{"formula": "Er₂Pt", "sg": "Pnma", "xc": "r²SCAN", "closest Er–Pt contact distance [Å]": 2.78}
{"formula": "K₂ScPaS₄", "sg": "P2/m", "xc": "r²SCAN", "closest Sc–S contact distance [Å]": 2.66, "closest Pa–S contact distance [Å]": 2.76, "closest K–S contact distance [Å]": 3.11}
{"formula": "C₂₄H₁₆F₄N₂O₄", "sg": "P1̄", "xc": "r²SCAN+rVV10", "closest H–O contact distance [Å]": 1.07, "closest C–H contact distance [Å]": 1.08, "closest C–O contact distance [Å]": 1.22, "closest C–N contact distance [Å]": 1.33, "closest C–F contact distance [Å]": 1.34, "nearest-neighbour spacing d(C–C) [Å]": 1.38}
{"formula": "C₅H₆CdCl₃N₃O₂", "sg": "C2/c", "xc": "r²SCAN+rVV10", "closest N–H contact distance [Å]": 1.02, "closest C–H contact distance [Å]": 1.08, "closest O–N contact distance [Å]": 1.23, "closest C–N contact distance [Å]": 1.32, "nearest-neighbour spacing d(C–C) [Å]": 1.37, "closest H–Cl contact distance [Å]": 2.17}
{"formula": "Ba₃LuCrS₆", "sg": "R3̄c", "xc": "r²SCAN+rVV10", "closest Cr–S contact distance [Å]": 2.46, "closest Lu–S contact distance [Å]": 2.67, "closest Ba–S contact distance [Å]": 3.16}
{"formula": "CaGeF₄", "sg": "Amm2", "xc": "r²SCAN", "closest Ge–F contact distance [Å]": 2.10, "closest Ca–F contact distance [Å]": 2.39}
{"formula": "Fr₄OsO₄", "sg": "I4/m", "xc": "r²SCAN+rVV10", "closest Os–O contact distance [Å]": 1.90, "closest Fr–O contact distance [Å]": 2.87}
{"formula": "Ba₂LaReO₆", "sg": "Fm3̄m", "xc": "r²SCAN", "closest Re–O contact distance [Å]": 1.96, "closest La–O contact distance [Å]": 2.35, "closest Ba–O contact distance [Å]": 3.05}
{"formula": "C14H12ClNO", "sg": "Pc", "xc": "r²SCAN+rVV10", "closest H–O contact distance [Å]": 1.02, "closest C–H contact distance [Å]": 1.08, "closest C–N contact distance [Å]": 1.29, "closest C–O contact distance [Å]": 1.34, "nearest-neighbour spacing d(C–C) [Å]": 1.38, "closest C–Cl contact distance [Å]": 1.74}
{"formula": "ordered La₅Sn₁.₅Ge₁.₅", "sg": "P6̄2m", "xc": "r²SCAN", "nearest-neighbour spacing d(La–La) [Å]": 3.09, "closest La–Ge contact distance [Å]": 3.14, "closest La–Sn contact distance [Å]": 3.20}
{"formula": "Rb₃Li₂PuBr₉", "sg": "P3̄m1", "xc": "r²SCAN+U", "closest Li–Br contact distance [Å]": 2.48, "closest Pu–Br contact distance [Å]": 2.76, "closest Rb–Br contact distance [Å]": 3.55}
{"formula": "Hg₂CdBr₆", "sg": "C2/m", "xc": "r²SCAN+rVV10", "closest Hg–Br contact distance [Å]": 2.53, "closest Cd–Br contact distance [Å]": 2.64}
{"formula": "Mg₄In₂Ga₃", "sg": "C2/m", "xc": "r²SCAN", "nearest-neighbour spacing d(Ga–Ga) [Å]": 2.75, "closest Mg–Ga contact distance [Å]": 2.98, "closest Mg–In contact distance [Å]": 3.03}
{"formula": "MgMnO(PO4)", "sg": "Cc", "xc": "r²SCAN+U", "closest P–O contact distance [Å]": 1.53, "closest Mn–O contact distance [Å]": 1.85, "closest Mg–O contact distance [Å]": 1.96}
{"formula": "La3Zn3Ge2", "sg": "Cmcm", "xc": "r²SCAN", "nearest-neighbour spacing d(Zn–Zn) [Å]": 2.38, "closest Zn–Ge contact distance [Å]": 2.51, "closest La–Zn contact distance [Å]": 3.15, "closest La–Ge contact distance [Å]": 3.18}
{"formula": "Sc₄GaSiN₂", "sg": "P6̄m2", "xc": "r²SCAN", "closest Sc–N contact distance [Å]": 2.22, "closest Sc–Si contact distance [Å]": 2.82, "closest Sc–Ga contact distance [Å]": 2.94}